According to GGA-PBEsol, AgZr2H2 (I4/mmm) has a logarithmic mean energy of the phonons that couple of 11.8 meV, a London penetration depth without defects of 60 nm, a coherence length without defects of 108 nm, a spread of the superconducting gap over the Fermi surface of 53 % and a product of λ and the phonons' mean square energy of 1155 meV².
According to GGA-PBEsol, AlZr (P4/mmm) has a logarithmic mean energy of the phonons that couple of 16.2 meV, a London penetration depth without defects of 45 nm, a coherence length without defects of 321 nm, a spread of the superconducting gap over the Fermi surface of 97 % and a product of λ and the phonons' mean square energy of 207 meV².
At the GGA-PBEsol level, InTi (P4/mmm) shows a logarithmic mean energy of the phonons that couple of 19.0 meV and a product of λ and the phonons' mean square energy of 116 meV².
According to GGA-PBEsol, A15 PtMo3 (Pm-3n) has a logarithmic mean energy of the phonons that couple of 11.2 meV, a London penetration depth without defects of 56 nm, a coherence length without defects of 31 nm, a spread of the superconducting gap over the Fermi surface of 80 % and a product of λ and the phonons' mean square energy of 227 meV².